Se6 Ta1 Te2 Ti3 in P-6m2; rev-vdW-DF2; density 6.324 g/cm³; mean distance to the nearest neighbour 2.637 Å; lattice constant a 3.536 Å; lattice constant c 25.55 Å; mean distance from the Ti site to its 6 nearest neighbours 2.589 Å
Au2 Cd1 La1 Zn2 in P-3m1; DFT-r2SCAN; formation energy -0.53 eV/atom
1T-Li$_2$NiO$_2$, spins parallel; DFT (LDA); largest spin moment on one atom 1.466 μB
Al2 As2 Ga1 In1 Sb2 in Cm; DFT-r2SCAN; volume 27.3 Å³/atom